Formula  Space group  System  Method  Remark  ΔΦ relative to the clean surface [eV]
TiN  Fm-3m  adsorbed atomic Cu on the (100) surface, unreconstructed, with the step along [010], on the vicinal (501) surface with terraces 10.5 Å wide, one Cu per 8.4 Å of step, with Cu in the terrace's middle, bonded to 2 Ti of the terrace  PBEsol  converged only to about 0.04 eV  0.59